First-principles data

low-density a-InGaZnO4 model with ρ = 4.75 g·cm⁻³, H that isn't a hydroxyl's at an O vacancy holding two H (charge +1; with one electron trapped on metals) by LAK on r²SCAN geometries (remark: not checked against measurements; a learned potential made the glass; such forms are almost never the stable ones; some sites aren't minima in HSE06) => site-averaged isotropic hyperfine constant of ¹H (4 sites) 82 MHz, ¹H hyperfine Fermi contact term (minimum over 4 sites) 4 MHz, A_iso(¹H) (maximum of 4 sites) 264 MHz, spread (1 s.d.) of the isotropic hyperfine constant a_iso of ¹H among 4 sites 123 MHz